DFT results

CdI2-type SiS₂; derived from a calculation of masses (PBEsol's bands fitted to HSE06's, without spin-orbit coupling); HSE06 limited electron DOS mass: 1.78 m₀